Computed values

rhombohedral Ca2LaAg2Ge2(11-20) surface [R-3m], 4.6 Å film | r²SCAN | theoretical energy band gap: 0.00 eV
tetragonal MnPdAl2 [P4/mmm], neutral point defect Mn_Pd, 32-atom cell | r²SCAN | average outward breathing displacement of the defect's nearest neighbours: 0.006 angstrom | largest displacement of a host atom: 0.053 angstrom